| formula | space group | case | functional | E$_{strain}$ [meV/atom] | average in-plane stress (tensile positive) [GPa] |
|---|---|---|---|---|---|
| WMo$_{2}$ | P-3m1, trigonal | +0.5% (0001) biaxial strain | PET-MAD-S 1.6 (machine-learned potential) | 0.924 | 1.868 |
| InGaAl4N6 | P3m1, #156 | +1.6% (11-20) biaxial strain | MACE-MPA-0+D3(BJ) (machine-learned potential) | 6.143 | 5.445 |